Simulation summary

Ga at the coincidence-site-lattice (CSL) interface of Cu(111) and trigonal Ta₂N(0001) with Ta termination, most compressed Cu site, solute density 1/0.72 nm⁻², coincidence cell 13:9, twist 13.9°, ε(Ta₂N) = -1.2%, -1.2% by r2SCAN (remark: not checked against measurements; an idealized interface, with no sites tried inside the Ta2N) → segregation energy from a substitutional site in bulk Cu (negative if bound) 0.01 eV
Hf at the Σ11 (113)[11̄0] symmetric tilt grain boundary of fcc Cu, solute at the Cu site with the most free volume, 1 atom per 0.85 nm² by r2SCAN (remark: this method missed its lab check) → segregation energy from a substitutional site in bulk Cu (negative if bound) -0.39 eV